First-principles data

## Hf2TiNbN4 in I-4m2
BEEF-vdW results
mean density of states in a window of roughly ±0.2 eV centred on E$_F$: 0.436 states/eV per atom

## SrMg2AuGa in I4mm, (100) surface, 4.4 Å film
TM results
mean density of states in a window of roughly ±0.2 eV centred on E$_F$: 0.669 states/eV per atom

## NbZrHf$_2$S$_8$ in P-3m1, $\mathrm{P_{S}}$ (site 1 of 4), 1 out of 24
rVV10 results
mean density of states in a window of roughly ±0.4 eV centred on E$_F$: 0.309 states/eV per atom

## SnCsFBr$_2$ in P2$_1$/m, (010) face, slab thickness = 6.6 Å
optB88-vdW results
remark: doubtful: it includes the strain energy of another functional's geometry
γ$_{surf}$: 0.41 J/m²

## L12 ScAl3 in Pm-3m, neutral Sc-on-Al antisite, 32-atom cell, Sc-rich
DFT (PBEsol) results
defect formation enthalpy ΔH$_f$: 0.05 eV

## A15 Nb$_3$Si, $\mathrm{Ga_{Si}}$, 1 out of 8
OFR2 results
mean density of states in a window of roughly ±0.4 eV centred on E$_F$: 1.069 states/eV per atom

## AlPtTa in F-43m, (110) face, slab thickness = 6.4 Å
WC results
calculated energy band gap: 0.00 eV

## beta-Ni$_4$Mo
r2SCAN+SOC results
mean density of states in a window of roughly ±0.2 eV centred on E$_F$: 0.980 states/eV per atom